DFT results

N_i point defect near the interface of a-Al2O3 on a-InGa3Zn2O8, 0.7 Å into the amorphous InGa3Zn2O8 from interface 2, bonded to 1 In + 2 O at charge +3, bonded to 1 Ga + 1 O + 2 Zn at charge -1 by TASK (remark: one site in one model; the glass itself may hold the carrier; includes a wider rearrangement of the stack; not converged with the cell's size; the same calculation in HSE06 missed its lab check) → thermodynamic charge-state transition energy (+3/+2) measured from the valence band top of amorphous InGa3Zn2O8 0.60 eV
In substituting for Hf near the a-HfO2/a-InGa3Zn2O8 interface, interface 2, depth 1.4 Å into a-HfO2, 6 oxygen neighbors by HISS (remark: one site in one model; a metastable level in HSE06; the same calculation in HSE06 missed its lab check) → thermodynamic charge-state transition energy (0/-1) measured from the valence band top of amorphous InGa3Zn2O8 1.38 eV